DFT results

When Al2Cu2Ni (Cm) is calculated with MACE-MPA-0 (machine-learned potential), the E_f is -0.31 eV per atom.
When ZnCdSeTe(010) surface (Cc) (film thickness 4.3 Å) is calculated with HISS, the calculated minimum direct band gap is 3.341 eV.
When a zirconium-on-niobium substitution in RhIr2Nb (P4/mmm) (substitution level 1/8) is calculated with PET-OMAD-S (machine-learned potential), the substitution energy is -0.74 eV.
We ran r²SCAN+D3(BJ) on an arsenic-on-selenium substitution in HfSeTe (C2/m) (substitution level 1/12) and found that its lattice constant a is 14.52 Å, its lattice parameter b is 3.846 Å, its unit-cell edge length c is 6.683 Å, its ⟨d_NN⟩ (dopant site, 3-fold coordination) is 2.607 Å and its relative variation of the volume per atom is -0.864 %.
We ran PBEsol on a 2D sheet of Ga2SeS and found that its VBM depth below vacuum is 5.99 eV.
We ran HSE06 on SnCdK2S4(100) surface (I-42m) (film thickness 15.4 Å) and found that its surface energy γ is 0.19 J m⁻².
We ran r²SCAN+SOC on Mo11Ti (C2/m) and found that its density of states within about 0.4 eV of the Fermi energy is 0.530 states/eV per atom.
When the (110) surface of ZrCoNiZn (F-43m) (4.2 Å film) is calculated with PBEsol, the calculated VBM–CBM gap is 0.00 eV.
When Sc3Ca4Li (Cmmm) is calculated with r²SCAN, the density of states within about 0.4 eV of the Fermi energy is 1.575 states/eV per atom, the VRH shear modulus G is 7.71 GPa, the E_Hill is 20.99 GPa, the maximum phonon frequency at Γ (simulation cell) is 259.5 cm⁻¹, the Hill-averaged Poisson ratio is 0.361 and the longitudinal wave velocity of the polycrystalline aggregate is 4.254 km/s.
When a neutral carbon monovacancy (next to 6 Hf) in Hf3ZrC2Sn2 (P3m1) (relative to the pure elements, supercell of 32 atoms) is calculated with optPBE-vdW (remark: doubtful: it includes the strain energy of another functional's geometry), the E_form is 3.41 eV.
We ran PBEsol on Cr2W8NbTi3Ta2 (Pm) and found that its E_f is 0.02 eV per atom.
We ran HSE06 on Au4Cs2AsP (Amm2) and found that its calculated VBM–CBM gap is 1.65 eV.
We ran PBEsol on K substituting for Ag in Cs2AgBiCl6 double perovskite (Fm-3m) (1 in 4) (remark: doubtful) and found that its substitution energy is -2.75 eV.
We ran rVV10 on MnS6F2 (C2/m) (remark: not the ground state) and found that its E_f is -0.73 eV per atom.
We ran r²SCAN on Zr2TiGa2 (P4/mbm) and found that its atomic volume is 19.0 Å³ per atom.
When Al4Ru5Nb (P4/mmm) is calculated with MGGAC, the density of states within about 0.2 eV of the Fermi energy is 0.567 states/eV per atom.
We ran r²SCAN+rVV10 on the (010) surface of BeGeN2 (Pna21) (8.9 Å film) and found that its surface energy γ is 2.36 J m⁻².
When a neutral calcium monovacancy in PtMg2Ca (Pnma) (supercell size: 32 atoms) is calculated with r²SCAN, the average outward movement of the atoms coordinating the defect site is -0.046 Å and the maximum host-atom displacement is 0.165 Å.
When RhBa2(100) surface (P42/mnm) (film thickness 10.7 Å) is calculated with HSE06, the density of states within about 0.2 eV of the Fermi energy is 0.759 states/eV per atom.
We ran r²SCAN on Al5Pd4Mn(110) surface (P4/mmm) (film thickness 8.5 Å) and found that its density of states within about 0.2 eV of the Fermi energy is 0.397 states/eV per atom and its largest atomic spin magnetic moment is 3.864 μ_B.
When Rh2BaGe2 (I4/mmm) is calculated with PBEsol, the density of states within about 0.4 eV of the Fermi energy is 0.360 states/eV per atom.
When a beryllium-on-aluminum substitution in Al12Mo (Im-3) (substitution level 1/48) is calculated with r²SCAN+SOC (remark: doubtful), the density of states within about 0.4 eV of the Fermi energy is 0.321 states/eV per atom.
We ran HSE06 on a (100) thin film of Co4TiGe6 (ca. 9 Å thick, in the ordered crystal's own setting, outermost Co sites occupied by Ir) and found that its density of states within about 0.2 eV of the Fermi energy is 0.397 states/eV per atom.
We ran HSE06 on an iridium-on-silicon substitution (site 1 of 2) in silicon(IV) oxide (Ibam) (substitution level 1/12) and found that its calculated width of the largest electronic gap close to E_F is 2.514 eV, its calculated occupied-unoccupied gap is 2.514 eV, its total magnetic moment per cell is 1 μ_B and its largest atomic spin magnetic moment is 0.479 μ_B. Measurements on undoped SiO2 (phase not stated) find a band gap of 9.0 eV (300 K).